Formula & System & Theory & Emission FWHM at room temperature for hole capture in charge state -1 [eV] \\
\hline
layered lithium niobite & oxygen vacancy & r2SCAN with HSE06 band edges & 0.37 \\